Calculated properties

Formula  Symmetry  System  Theory  Remark  Energy barrier for dissociating gaseous H2 on the surface (r²SCAN) [eV]  r2SCAN transition-state energy for H2 dissociation [eV]  E_FS(H2 dissociation, adjacent fragments, r²SCAN) [eV]
wurtzite GaAs  P63mc  (10-10) surface  DFT (r2SCAN)  on (10−10), next to As and Ga  1.02  1.02  0.11